compound, symmetry, method, coherence fraction κ_C/(κ_P + κ_C) at 300 K from r2SCAN BTE calculations [%], "κ_ph anisotropy ratio (max/min, 300 K, r2SCAN-BTE)", "worst-direction phonon thermal conductivity k_ph at 300 K (Boltzmann transport, r2SCAN) [W/m-K]", mean relative spectral width of the phonon modes at 300 K from Boltzmann transport theory at the r²SCAN level [%], Tr(κ_L)/3 at 300 K from DFT (r2SCAN) and the Boltzmann transport equation [W/m-K]
Ge3TeSe2, P3m1, Boltzmann equation in r2SCAN+rVV10, 10.14, 2.07, 1.23, 2.98, 2.11